DFT results

HfO2 in the polar orthorhombic Pca2_1 structure doped with Si at 3.12% of cation sites and containing uncompensated O vacancies at 1.56% of O sites, σ = 0, Hf31SiO63 SQS (one configuration), homogeneous P reversal through Pbcm, O anions traversing the metal planes; GGA-PBEsol (remark: not checked against measurements); switching barrier: 170.8 meV per formula unit; energy of the reversed state relative to the start, with the dopants left in place: 6.0 meV per formula unit; spontaneous polarization (half the charge switched along c): 72.7 μC/cm²